Calculated properties

Within MACE-MPA-0 (machine-learned potential), Na5LiO6 (space group R32) is found to have a mean atomic volume of 13.2 A^3/atom.
CdMgSb4Si2 (space group I-4) was studied in PBEsol, where its mean atomic volume equals 29.8 A^3/atom.
ordered Ge0.2Si0.8C (space group I-4m2) was studied in PET-MAD-S 1.6+D3(BJ) (machine-learned potential), where its mean atomic volume equals 10.5 A^3/atom.
Within PET-OMAD-S (machine-learned potential), SeZr (space group P4/nmm) is found to have a mean atomic volume of 19.7 A^3/atom.
Br2Cl4PdSe2 (space group P-1) (6 GPa) was studied in r²SCAN+D3(BJ), where its mean atomic volume equals 22.4 A^3/atom.
GeSiW (space group F222) was studied in r2SCAN, where its mean atomic volume equals 14.2 A^3/atom.
Within r²SCAN+rVV10, ordered AlAs0.75Sb0.25 (space group Pmm2) ((001) plane strained biaxially by +1%) is found to have a mean atomic volume of 24.5 A^3/atom.
ordered In0.5Al0.5N (space group R3m) ((10-10) plane strained biaxially by +1.6%) was studied in PET-OMat-S (machine-learned potential), where its mean atomic volume equals 13.5 A^3/atom.